Computed values

[r2SCAN] monoclinic La4O10 (C2/m): net magnetic moment μ = 0.00 μB/atom
[r2SCAN] monoclinic MoCa2TeO8 (P2), neutral oxygen monovacancy: total magnetic moment difference (cell with one vacancy minus perfect cell) = 0.00 Bohr magnetons
[r2SCAN] monoclinic Pt3NiSi4 (P2_1/m): bulk modulus = 189 GPa
[r2SCAN+rVV10] orthorhombic CuTlS (Cmcm): computed band gap Eg = 0.65 eV
[DD-RSH-CAM with spin-orbit coupling] monoclinic Sn5O6 (P2_1/c): computed band gap Eg = 2.43 eV
[r2SCAN] tetragonal PtPd3Ni2 (P4/mmm): net magnetic moment μ = 0.53 μB/atom
[r2SCAN] Hf11Nb5N16 (I4mm): net magnetic moment μ = 0.00 μB/atom
[r2SCAN] triclinic Nb6LiO12 (P1): V/N = 11.3 A^3/atom
[r2SCAN] NaCa11Mg32Rh16 (P4mm), (100) surface: surface energy per unit area = 1.01 J/m²
[r2SCAN] trigonal HfSc2N3 (P-3m1), (10-12) facet (remark: on (10−12), N next to Hf, H to Hf and N): kinetic barrier to dissociation of surface-bound NH3 with the r2SCAN meta-GGA = 0.73 eV, r2SCAN transition-state energy for NH3 dissociation = -0.05 eV
[r2SCAN] triclinic Ba8Ta16PoO87P16 (P1): computed band gap Eg = 1.84 eV
[r2SCAN+U] NbV7F16 (Immm) (remark: the magnetic order is undecided): net magnetic moment μ = 0.00 μB/atom
[r2SCAN] tetragonal Al8Zn5 (I4/m): net magnetic moment μ = 0.00 μB/atom
[r2SCAN+U+rVV10] tetragonal ferrous oxide (I4/mmm): net magnetic moment μ = 0.00 μB/atom
[r2SCAN] Zr3Ta6C7 (P-31m): bulk modulus = 249 GPa
[r2SCAN+rVV10] trigonal AlGa5Sb5As (P3m1), (01-18) facet: surface energy per unit area = 0.71 J/m²